DFT results

Compound & Space group & System & Method & Remark & Result & experiment \\
\hline
Mo & Im-3m & (111) surface, 4.5 Å film & r2SCAN & doubtful: it includes the strain energy of another functional's geometry & surface energy γ 3.15 J/m2 & Mo (Im-3m): mean surface energy = 1.96 J/m² (at melting point) \\
ordered Sc₀.₅In₀.₅N & - & thin film exposing the (110) face, slab thickness ca. 9 Å, Miller indices {100} in the underlying cubic lattice, Ga substitution at the outermost Sc positions & PBE & - & density of electronic states g(E) within roughly 0.2 eV on either side of the Fermi level 0.066 states/eV per atom & - \\
gamma-TiCu & P4/nmm & (001) slab, film 17.5 angstroms in thickness & WC & doubtful: it includes the strain energy of another functional's geometry & surface energy γ 2.71 J/m2 & - \\
NiFe & - & thin film exposing the (101) face, film thickness ~8 Å & PBEsol & - & density of electronic states g(E) within roughly 0.2 eV on either side of the Fermi level 0.924 states/eV per atom; spin polarization near the Fermi level -63.34 %; maximum spin magnetic moment on a single atom 2.850 Bohr magnetons & - \\
rock-salt HfN & Fm-3m & Bi_Hf defect, 1 in every 16 substituted & MACE-MPA-0 (machine-learned potential) & - & substitution energy 7.88 eV & - \\
CoNi₂Fe & P4/mmm & - & LDA & - & density of electronic states g(E) within roughly 0.4 eV on either side of the Fermi level 0.970 states/eV per atom; spin polarization near the Fermi level -45.88 %; maximum spin magnetic moment on a single atom 2.682 Bohr magnetons & - \\
B₆P & R-3m & P_B⁰ defect (next to 5 B and 1 P), 28-atom host supercell, P-rich regime & r²SCAN+D3(BJ) & doubtful: it includes the strain energy of another functional's geometry & energy of formation 4.96 eV & - \\
TiSi₂ & - & thin film exposing the (001) face, film thickness ~7 Å & PBE & - & work function Φ 4.43 eV & - \\
GeSe₂ & P-3m1 & two-dimensional crystal, 2-layer & PBE+D3(BJ) & - & work function Φ 5.52 eV & - \\
PbSnSSe & R3m & - & PBE & - & c44 9.21 GPa; Hill-averaged Poisson ratio 0.327; isotropic aggregate VP 2.962 km/s; S-wave velocity of the polycrystalline material 1.503 km/s; elastic Debye temperature θD 166.0 K & - \\
KLuF4 & R-3m & (11-20) surface, 3.9 Å film & PBE & - & surface energy γ 0.21 J/m2 & - \\
B2 PdAl & - & (110) slab, film 6.5 angstroms in thickness & RPBE & - & work function Φ 4.59 eV & - \\
SnSi7 & Cm & Ga substituting for Si (site 1 of 7), 14.3% Ga & LAK & - & calculated largest energy gap near the Fermi level 0.367 eV; calculated E_LUMO − E_HOMO 0.000 eV & - \\
InAl₂P₂As & P3m1 & As_Al⁰ defect (next to 3 As and 1 P), 54-atom supercell, referenced to the pure elements & PBEsol & doubtful & energy of formation 2.25 eV & - \\
Cs₄Ba₅Na₃ & Amm2 & - & MACE-MPA-0 (machine-learned potential) & - & Hill shear modulus 1.98 GPa; polycrystalline Young's modulus (Hill) 5.28 GPa; highest Γ-point phonon frequency of the simulation cell 87.57 1/cm; formation energy referenced to the P63/mmc phases of CsBa₂ and CsNa₂ 19.29 meV atom⁻¹ & - \\
PdAuIn4Sb4 & C222 & (010) surface, 5.9 Å film & PBEsol & - & average nearest-neighbor distance ⟨dNN⟩ 2.782 Å; separation of the film's two opposite outermost atomic planes 3.274 Å; minimum atomic pair distance r_min 2.721 Å & - \\
ordered In₀.₅Al₀.₅As₀.₅Sb₀.₅ & R3m & (11-20) slab, film 7.9 angstroms in thickness & LDA & - & work function Φ 4.11 eV & - \\
L10 PdPt & - & - & PET-OMat-S (machine-learned potential) & - & elastic Debye temperature θD 224.6 K & - \\
ordered Hf₀.₅Zr₀.₅S₂ & P-1 & - & PET-OMat-S+D3(BJ) (machine-learned potential) & - & cell volume per atom 21.7 Å^3/atom & - \\
ordered CdS₀.₆Se₀.₂Te₀.₂ & R3m & (11-20) slab, film 4.2 angstroms in thickness & PBE+D3(BJ) & - & electron affinity χ 3.51 eV & - \\
Sc₂AlN₃ & P-3m1 & v_Sc⁰ defect (site 1 of 3), 48-atom supercell, referenced to the pure elements & PET-OMat-S (machine-learned potential) & - & energy of formation 8.73 eV & - \\
W2Mo2SSe7 & P3m1 & - & PBE0@PBE & - & calculated largest energy gap near the Fermi level 1.707 eV; calculated E_LUMO − E_HOMO 1.707 eV & - \\
ordered GeS₀.₅Te₀.₂₅Se₀.₂₅ & Pm & v_Ge⁰ defect (next to 1 S and 2 Se), 32-atom host supercell & rVV10 & - & average nearest-neighbor outward relaxation at the defect site 0.337 Å; largest displacement of a host atom 0.641 Å & - \\
Sr₂TiGeO₆ & Fm-3m & P_O defect, 1 in every 24 substituted & PBEsol & - & calculated largest energy gap near the Fermi level 1.401 eV; calculated E_LUMO − E_HOMO 0.000 eV & - \\
AlBNAs & Cm & (010) slab, film 6.6 angstroms in thickness & PET-MAD-S 1.6 (machine-learned potential) & - & surface energy γ 0.93 J/m2 & - \\
H₂CdO₂ & P-3m1 & two-dimensional crystal, 4-layer & r²SCAN+D3(BJ) & doubtful & hole effective mass (harmonic mean over directions) 1.063 mₑ & - \\
ordered Mg₀.₂₅Cd₀.₂₅Zn₀.₅O & Amm2 & - & PBE & - & formation energy from the elements -1.59 eV atom⁻¹ & - \\
SnGeF4 & P21 & sheet, 1 layer & rVV10 & - & average nearest-neighbor distance ⟨dNN⟩ 2.008 Å; geometric thickness (center to center of the outermost atoms) 6.677 Å; length of lattice vector a 4.595 Å; unit-cell parameter b 5.157 Å & - \\
GaS & R-3m & two-dimensional crystal, 2-layer & r²SCAN+D3(BJ) & - & cleaving energy 0.28 J/m2 & - \\
BiSbSeTe₂ & P2/m & - & PBEsol+D3(BJ) & - & calculated minimum vertical band gap 0.172 eV & - \\
ordered Mg₀.₇₅Zn₀.₂₅O & Pm-3m & v_Zn⁰ defect, 32-atom supercell, referenced to the pure elements & LDA & doubtful: it includes the strain energy of another functional's geometry & energy of formation 4.27 eV & - \\
anti-Ruddlesden-Popper Sr₄Sb₂O & - & (100) slab, film 12.3 angstroms in thickness & PBEsol & - & surface energy γ 0.82 J/m2 & - \\